{"formula": "Al2COZr6", "sg": "C2/m", "case": "(001) in-plane biaxial strain of -1.2%", "xc": "PBEsol", "a-axis lattice constant [Å]": 11.26, "length of lattice vector b [Å]": 3.329, "cell length c [Å]": 9.060, "calculated density [g cm⁻³]": 6.154, "mean nearest-neighbour (NN) spacing [Å]": 2.377, "minimum first-shell coordination distance d_min of C [Å]": 2.256}